Calculated properties

When Te on S's site beside a vacancy of S across the layer in free-standing monolayer 2H-MoS2 is calculated with rev-vdW-DF2, the most stable charge with Fermi level in mid gap is 0.00 e.